DFT results

crystal; symmetry; theory; remark; hole conductivity effective mass (directional harmonic mean) [m_0]
ZnMoN2; P6_3/mmc; r²SCAN; -; 0.796
ZnSiSb2; Pna2_1; optB88-vdW; -; 0.097
AgCdAlTe3; Cm; GGA-PBEsol; doubtful; 0.169
BeCd3Te3S; Cm; r²SCAN; -; 0.279
Cd3Zn3S4Te2; P3m1; r²SCAN; -; 0.304
NbGaF6; R-3; GGA-PBEsol; doubtful; 0.945
RbVOBrCl3; P1; HSE; doubtful; 2.492
Sr3PtO4; I4/mmm; MVS; doubtful; 2.316